Calculated properties

r²SCAN+rVV10 with HSE06 band edges predicts that cubic CdF2(111)/cubic CaTe(100) has a VBO (CdF2 − CaTe) of -4.62 eV and a CBO (CdF2 − CaTe) of -1.41 eV.
r²SCAN+rVV10 with HSE06 band edges predicts that bcc Mo(100)/monoclinic B4C(010) (remark: this method failed a lab check: a barrier's change between two metals on one substrate) has an n-type Schottky barrier of 2.43 eV and a p-type Schottky barrier of 1.35 eV.
r²SCAN+rVV10 with HSE06 band edges gives hexagonal Tc(0001)/tetragonal ZnF2(101) (remark: this method failed a lab check: a barrier's change between two metals on one substrate) an n-type Schottky barrier of 1.79 eV and a p-type Schottky barrier of 4.36 eV.
r²SCAN+rVV10 with HSE06 band edges gives R-3c LaAlO3(11-20) on I-42d CuBS2(101) a VBO (LaAlO3 − CuBS2) of -2.60 eV and a CBO (LaAlO3 − CuBS2) of -0.0926 eV.
HSE06 + spin-orbit coupling gives AlAsSb (75% Sb)/HgZnTe (25% Hg) grown on GaAs0.125Sb0.875(110) (remark: this method failed a lab check: barrier for electrons) a CBO (Hg0.25Zn0.75Te − AlAs0.25Sb0.75) of -0.193 eV.
r²SCAN+rVV10 gives the tetragonal HfO2(101)/cubic Rb2TeCl6(111) interface a separation work of 0.463 J/m^2, a closest atomic contact across the interface of 2.75 Å and an interface dipole of 1.50 eV.
r²SCAN+rVV10 with HSE06 band edges predicts that a ZrSSe/PtTe2 van der Waals heterostructure (remark: unreliable, as it has next to no gap; this method failed a lab check: barrier for holes) has a VBO (PtTe2 − ZrSSe) of 1.40 eV.
r²SCAN+rVV10 predicts that the face-centered cubic Ag(110)/delafossite PtCoO2(01-12) interface, coincidence cell 2 has a separation work of 1.66 J/m^2, a closest atomic contact across the interface of 2.50 Å and a work function difference (Ag minus PtCoO2) of -0.829 eV.
r²SCAN+rVV10 gives the hexagonal V2AlC(0001)/hexagonal K3Sb(0001) interface (remark: this method failed a lab check: work of separation) a separation work of 0.637 J/m^2.
r²SCAN+rVV10 predicts that the rutile RuO2(110)/antifluorite Na2Te(111) interface has a closest atomic contact across the interface of 2.17 Å and an interface dipole of 1.48 eV.
r²SCAN+rVV10 predicts that the tetragonal TiAl(101)/cubic BAs(111)A interface, coincidence cell 3 has a closest atomic contact across the interface of 2.14 Å and an interface dipole of 0.442 eV.
r²SCAN+rVV10 gives the cubic KMgF3(100)/tetragonal SnO(001) interface a separation work of 0.313 J/m^2, a closest atomic contact across the interface of 3.32 Å and an interface dipole of 0.627 eV.
r²SCAN+rVV10 predicts that the cubic VN(100)/orthorhombic IrSi(011) interface has a separation work of 1.98 J/m^2, a closest atomic contact across the interface of 1.82 Å and a work function difference (VN minus IrSi) of -1.06 eV.
r2SCAN meta-GGA predicts that tetragonal LiGaS2 (I-42d) has a ΔEf of -1.19 eV atom⁻¹.
r²SCAN+rVV10 with HSE06 band edges predicts that tetragonal Sr3Ti2O7(001)/tetragonal HgI2(001) has a VBO (Sr3Ti2O7 − HgI2) of 0.252 eV and a CBO (Sr3Ti2O7 − HgI2) of 1.93 eV.
r²SCAN+rVV10 gives the perovskite LaLuO3(100)/cubic ZnGa2O4(110) interface a separation work of 2.58 J/m^2, a closest atomic contact across the interface of 1.86 Å and an interface dipole of -1.88 eV.